rVV10 predicts that monoclinic ordered Hf0.6Ti0.4S2 [No. 12] (remark: without LO-TO splitting) has a top zone-centre optical mode of 346 cm⁻¹.
PBEsol predicts that tetragonal Ge2 Mn1 Ni1 Y1 [No. 119] (remark: without LO-TO splitting) has a top zone-centre optical mode of 292 cm⁻¹.
PET-OMat-S (machine-learned potential) gives orthorhombic Mn1 Ni6 Pt5 [No. 65] (remark: without LO-TO splitting) a top zone-centre optical mode of 242 cm⁻¹.
MACE-MPA-0 (machine-learned potential) gives trigonal Ag1 Al2 Au2 Ca1 [No. 164] (remark: without LO-TO splitting) a top zone-centre optical mode of 250 cm⁻¹.
PBEsol predicts that trigonal Br6 Cs2 Ta1 [No. 164] (remark: without LO-TO splitting) has a top zone-centre optical mode of 207 cm⁻¹.
PBEsol predicts that Ti2NbIn [Fm-3m] (remark: without LO-TO splitting) has a top zone-centre optical mode of 245 cm⁻¹.
PBEsol gives monoclinic O4 Ti1 V1 [No. 12] (remark: without LO-TO splitting) a top zone-centre optical mode of 820 cm⁻¹.
PET-OMat-S (machine-learned potential) gives cubic Co1 Hf1 In1 Ni1 [No. 216] (remark: without LO-TO splitting) a top zone-centre optical mode of 193 cm⁻¹.
PBEsol predicts that cubic Al12 Ni1 [No. 204] (remark: without LO-TO splitting) has a top zone-centre optical mode of 334 cm⁻¹.
PBEsol predicts that tetragonal Ge1 Mn1 Zr1 [No. 139] (remark: without LO-TO splitting) has a top zone-centre optical mode of 301 cm⁻¹.
PET-OMat-S (machine-learned potential) gives V2RhPd2 [I4/mmm] (remark: without LO-TO splitting) a top zone-centre optical mode of 280 cm⁻¹.
PET-OMAD-S (machine-learned potential) gives tetragonal Ag1 Cu3 [No. 129] (remark: without LO-TO splitting) a top zone-centre optical mode of 246 cm⁻¹.